Formula; Symmetry; Case; Theory; Result
GeC; P2/m; sheet, 3 layers; rVV10; cleaving energy 0.48 J/m^2
ZrCd3(111); Pm-3m; 15.0 Å thick film; HSE03; N(E) within ~0.2 eV of E_F 0.660 states/eV per atom
SnGe3; R3m; neutral Sn_i center, 32-atom supercell, Ge-rich conditions; DFT (PBEsol); defect formation enthalpy ΔH_f 1.70 eV
TiTa2NbC4(100); I-4m2; 4.4 Å thick film; HSE06 hybrid DFT; WF 3.27 eV